Computed values

Task: estimate the r2SCAN+D3(BJ) result for the Y4N2STe2(010) surface (C2/m, monoclinic) (7.9 Å thick layer).
Answer: ionization energy 4.5 eV